DFT results

bulk ZnO (P63mc) in which molybdenum occupies 6.25% of the zinc positions (impurity density 2.6×10²¹ cm⁻³), regularly spaced neutral dopants, constrained to the pristine r2SCAN cell, no SO coupling by r²SCAN (remark: not checked against measurements) → change in VBM energy due to doping, with the host atom cores as reference -0.034 eV, unfolded spectral weight of the valence band maximum 70 %, proportion of the VBM wavefunction residing on Mo 0.3 %, spin splitting at the top of the valence band (E_minority − E_majority) 0.011 eV, dopant-induced CB edge shift (host-core reference) -0.054 eV, Bloch character retained by the conduction band edge 96 %
Sb-doped 3C-SiC (F-43m) with 6.25% of the Si sites substituted (3.0×10²¹ cm⁻³), regularly spaced neutral dopants, constrained to the pristine r2SCAN cell, no SO coupling by HSE06 on r²SCAN geometries (remark: not checked against measurements) → change in VBM energy due to doping, with the host atom cores as reference -0.121 eV, unfolded spectral weight of the valence band maximum 97 %, proportion of the VBM wavefunction residing on Sb 3.4 %, dopant-induced CB edge shift (host-core reference) -0.237 eV, Bloch character retained by the conduction band edge 98 %, Sb contribution to the conduction band minimum 14 %
bulk ZnO (P63mc) in which sulfur occupies 2.78% of the oxygen positions (impurity density 1.2×10²¹ cm⁻³), regularly spaced neutral dopants, constrained to the pristine r2SCAN cell, no SO coupling by HSE06 on r²SCAN geometries (remark: not checked against measurements) → change in VBM energy due to doping, with the host atom cores as reference 0.190 eV, unfolded spectral weight of the valence band maximum 60 %, proportion of the VBM wavefunction residing on S 16 %, dopant-induced CB edge shift (host-core reference) 0.090 eV, Bloch character retained by the conduction band edge 97 %, S contribution to the conduction band minimum 1.4 %
GaN:Zn (P6₃mc) with [Zn] = 6.1×10²⁰ cm⁻³ (1.39% of Ga sites), regularly spaced neutral dopants, constrained to the pristine r2SCAN cell, no SO coupling by r²SCAN (remark: not checked against measurements) → change in VBM energy due to doping, with the host atom cores as reference 0.096 eV, unfolded spectral weight of the valence band maximum 80 %, proportion of the VBM wavefunction residing on Zn 4.2 %, dopant-induced CB edge shift (host-core reference) 0.035 eV, Bloch character retained by the conduction band edge 100 %, Zn contribution to the conduction band minimum 0.4 %
β-Ga2O3 (C2/m) with substitutional Nb_Ga at a concentration of 3.2×10²¹ cm⁻³ (8.33% of Ga sites), dopants: neutral and periodic, site neighbors: 6 O, lattice: undoped r2SCAN, site symmetry: m, SOC: off by TASK on r²SCAN geometries (remark: not checked against measurements; dopant states pin the Fermi level, so the carrier count is an estimate) → change in VBM energy due to doping, with the host atom cores as reference -0.083 eV, unfolded spectral weight of the valence band maximum 96 %, proportion of the VBM wavefunction residing on Nb 0.2 %, spin splitting at the top of the valence band (E_minority − E_majority) 0.005 eV, dopant-induced CB edge shift (host-core reference) 0.236 eV, Bloch character retained by the conduction band edge 85 %
bulk ZnO (P63mc) in which germanium occupies 2.78% of the zinc positions (impurity density 1.2×10²¹ cm⁻³), regularly spaced neutral dopants, constrained to the pristine r2SCAN cell, no SO coupling by TASK on r²SCAN geometries (remark: not checked against measurements) → change in VBM energy due to doping, with the host atom cores as reference -0.019 eV, unfolded spectral weight of the valence band maximum 87 %, proportion of the VBM wavefunction residing on Ge 0.0 %, dopant-induced CB edge shift (host-core reference) -0.285 eV, Bloch character retained by the conduction band edge 94 %, Ge contribution to the conduction band minimum 4.6 %
B-doped Si3Ge (P-4m2, 2.08% of Ge sites substituted, 2.5×10²⁰ cm⁻³), ordered alloy supercell, periodic charge-neutral doping, pristine r2SCAN lattice constants, SOC not included by LAK on r²SCAN geometries (remark: not checked against measurements) → change in VBM energy due to doping, with the host atom cores as reference 0.028 eV, unfolded spectral weight of the valence band maximum 99 %, proportion of the VBM wavefunction residing on B 0.9 %, dopant-induced CB edge shift (host-core reference) 0.025 eV, Bloch character retained by the conduction band edge 99 %, B contribution to the conduction band minimum 0.2 %
2H-phase MoS2 (P63/mmc) with 6.25% substitution of Br for S (dopant density 2.3×10²¹ cm⁻³), periodically doped bulk layered solid, neutral dopants, cell held at the pristine r2SCAN+rVV10 size and shape, no spin-orbit interaction by r²SCAN on r²SCAN+rVV10 geometries (remark: not checked against measurements; its carriers are neither clearly free nor bound) → change in VBM energy due to doping, with the host atom cores as reference -0.042 eV, unfolded spectral weight of the valence band maximum 97 %, proportion of the VBM wavefunction residing on Br 0.4 %, dopant-induced CB edge shift (host-core reference) -0.186 eV, Bloch character retained by the conduction band edge 88 %, Br contribution to the conduction band minimum 4.2 %
4H-SiC (space group P6₃mc) with 0.781% of the Si atoms replaced by Ga (3.8×10²⁰ cm⁻³), periodically repeated neutral dopants, h site coordinated by 4 C, r2SCAN lattice constants of the pristine host, site symmetry 3m, no SOC by r²SCAN (remark: not checked against measurements; another form is close in energy, and other methods may prefer it) → change in VBM energy due to doping, with the host atom cores as reference 0.083 eV, unfolded spectral weight of the valence band maximum 73 %, proportion of the VBM wavefunction residing on Ga 3.6 %, dopant-induced CB edge shift (host-core reference) 0.024 eV, Bloch character retained by the conduction band edge 98 %, Ga contribution to the conduction band minimum 0.3 %
Si (Fd-3m) doped with 1.85 at.% substitutional Te (9.2×10²⁰ cm⁻³), regularly spaced neutral dopants, constrained to the pristine r2SCAN cell, no SO coupling by r²SCAN (remark: not checked against measurements) → change in VBM energy due to doping, with the host atom cores as reference -0.105 eV, unfolded spectral weight of the valence band maximum 97 %, proportion of the VBM wavefunction residing on Te 3.2 %, dopant-induced CB edge shift (host-core reference) -0.162 eV, Bloch character retained by the conduction band edge 87 %, Te contribution to the conduction band minimum 7.2 %
Ge (Fd-3m) doped with 0.781 at.% substitutional C (3.4×10²⁰ cm⁻³), neutral dopants in a periodic supercell, undoped r2SCAN lattice parameters, without SOC, CBM taken at L by TASK on r²SCAN geometries (remark: not checked against measurements) → change in VBM energy due to doping, with the host atom cores as reference -0.010 eV, unfolded spectral weight of the valence band maximum 98 %, proportion of the VBM wavefunction residing on C 0.6 %, dopant-induced CB edge shift (host-core reference) -0.070 eV, Bloch character retained by the conduction band edge 90 %, C contribution to the conduction band minimum 1.0 %
2H-WS2 (P63/mmc) with Ta on 2% of the W sites (3.7×10²⁰ cm⁻³), bulk layered crystal, periodic array of neutral dopants, at the undoped r2SCAN+rVV10 lattice, no spin-orbit coupling by LAK on r²SCAN+rVV10 geometries (remark: not checked against measurements) → change in VBM energy due to doping, with the host atom cores as reference 0.051 eV, unfolded spectral weight of the valence band maximum 97 %, proportion of the VBM wavefunction residing on Ta 2.0 %, dopant-induced CB edge shift (host-core reference) 0.020 eV, Bloch character retained by the conduction band edge 98 %, Ta contribution to the conduction band minimum 0.4 %